Computed values

Y₂TeO₆ (P2₁/c) (evaluated at temperature T = 600 K) was studied in r²SCAN, where its lattice thermal conductivity within one 100 nm grain (a) equals 2.2 W/(m K), its lattice thermal conductivity within one 100 nm grain (b) equals 2.1 W/(m K) and its lattice thermal conductivity within one 100 nm grain (c) equals 1.3 W/(m K).

Na₃BiO₄ (P2/c) was studied in r²SCAN, where its strongest infrared line equals 306 cm-1, its strongest infrared line's intensity equals 799 km/mol, its total infrared intensity equals 3332 km/mol and its highest polar longitudinal frequency equals 592 cm-1.